* graphene-adsorbed NH₂ (free-standing sheet, no substrate), non-dissociative adsorption, θ = 0.77 nm⁻²: r²SCAN+rVV10 shortest bond from adsorbate N to surface C 1.51 angstrom, maximum adsorption-induced N–H bond length change -0.008 angstrom